Calculated properties

Calculations on antipolar orthorhombic (Pbca) ZrO2 with Y on 6.25% of the cation sites and compensating vacancies on 1.56% of the O sites, with the dopants filling adjacent cation planes in turn, normal to the polar phase's b axis (σ = 0, Zr30Y2O63 supercell) with DFT-r2SCAN (remark: not checked against measurements) yield an energy referenced to the polar Pca21 structure of -7.3 meV per formula unit.

Calculations on amorphous SiO2 bearing 4.1 Si-CH3 per nm², with adsorbed NH3 (intact molecule, surface coverage 0.69 nm^-2) with RPA+rSE@PBEsol//r²SCAN+rVV10 (remark: not checked against measurements; one small patch, and a learned potential made the glass) yield an E_ad (negative values indicate attraction to the surface) of -0.35 eV.

With DFT-PBEsol, we obtain for a perovskite cell of 4 SrTiO3 units with 3 of its strontium atoms replaced by barium (lowest arrangement found, (110) film at +2% biaxial strain, space group Pm, pseudocubic axes a ≤ b) (remark: not checked against measurements; for one orientation of the dopants; the cell is polar, so this may be a frozen ferroelectric's response; omits the quantum motion that keeps real SrTiO3 non-polar; includes local shifts around the defects) a P_ion (formal charges) of 28.2 μC/cm2.

With PBE0-D3(BJ)//ωB97X-D3(BJ), we obtain for the gas-phase dissociative electron attachment e⁻ + B(CF3)Cl2 → B(CF3)Cl⁻ + Cl (remark: not checked against measurements; a ground state's spin is unsure) a 0 K thermochemical limit for the reaction of 3.84 eV.

With HSE06 on r²SCAN+rVV10 geometries, we obtain for perovskite SrTiO3 with 3 Ba for Sr in 8 formula units (one quasi-random cell, stress-free) (remark: not checked against measurements) a relative energy ΔE referenced to 0.625 perovskite SrTiO3 and 0.375 perovskite BaTiO3 of 17.2 meV per formula unit.

With r²SCAN+rVV10, we obtain for the band of the wag of GeH2 bonded to Ge (one mode per cell) at the reacting site after the step Ge2H6(g) → Ge2H5* + H* (at neighbouring atoms of two dimers in one row (bare Si and bare Si)) on bare Si(001)-2×1 (supercell cross-section 2.4 nm²) (remark: not checked against measurements; this method's intensities are noisy on Si and Ge, and weak ones by twofold or more; the product may have lower forms) an IR intensity per cell with the field normal to the surface of 22 km/mol.

Calculations on the reaction Hf-O + H2O → Hf-OH + H-O of one molecule with one Hf-O bond in a-HfSiO4 (for one reaction site picked to give a low-energy transition state, where O joining 1 Si and 1 Hf at 103° is displaced from Hf bonded to 6 O, breaking a 2.01 Å bond) with PBE0-D3(BJ) on r²SCAN+rVV10 geometries (remark: barely checked against measurements; a learned potential made the glass; other bonds change too; probably about 0.2 eV too low, to judge by coupled cluster on molecules; the search is unsure in glasses with a metal; the attacked bond doesn't fully break) yield a transition state energy E_TS (referenced to the free gas and pristine glass) of -0.62 eV.

With RPBE on rescaled r²SCAN geometries, we obtain for a free-standing 0.76 nm thick (110) film of Cu (Fm-3m) (6 atomic layers, with 5.5 O atoms/nm² adsorbed in an ordered layer on the top face, 300 K, current along [1-10]) (remark: not checked against measurements) a width-normalised Sharvin conductance G_Sh/W of 7.21 G₀/nm, a conductance per unit cross-section in the ballistic limit of 0.717 ×10¹⁵ S/m², a ballistic conductance per unit area relative to bulk of 0.641, a conductivity relative to bulk at the same constant relaxation time of 0.366 and a ballistic conductance ratio G/G_clean (same crystallographic direction) of 0.578.

Calculations on the scission of the germanium–oxygen bond in Ge(OH)2F-OSiH3 (a molecular model for the oxide of SiGe) by H3PO4 in water (extra explicit waters: 3, etchant: 1 M, mechanism: associative) with ωB97M-V/C-PCM//B3LYP-D4 (remark: this method missed its lab check; the change with temperature is unreliable) yield a common logarithm of the transition-state theory (TST) rate per bond per second in 1 molar etchant at 80 °C of 3.4 and a common logarithm of the transition-state theory (TST) rate per bond per second in 1 molar etchant at 160 °C of 3.0.

Calculations on an Al atom dissolved interstitially in amorphous HfO2 (Fermi energy at midgap) with r²SCAN+rVV10 on r²SCAN geometries (remark: not checked against measurements; a learned potential made the glass) yield an energetically favored charge state of 3 e.

With r²SCAN ΔSCF on r²SCAN+rVV10 geometries, we obtain for a C atom (bonded to H, 2 C and Pt; one of 2 alike) of intact adsorbed Pt(MeCp)Me3 on clean Ru(0001) (adsorbate coverage of 0.99 per nm²) (remark: its lab check passed, but had no case like this; partly dissociated, with a bond stretched by over 18%; at best metastable, as a reacted form is lower) a C 1s core-level binding energy (CLBE, Fermi-level reference, aligned to one measured peak) of 284.22 eV.

Calculations on an O atom (bonded to 1 In and 3 Zn at 1.91 to 2.25 Å) in low-density a-InGaZnO4 (ρ = 5.24 g/cm³) (undefected host, quenched structure no. 2) with DFT-r2SCAN (remark: such values missed their lab check; a learned potential made the glass) yield a ¹⁷O C_Q of 2.11 MHz and a quadrupolar asymmetry parameter η_Q of 0.66.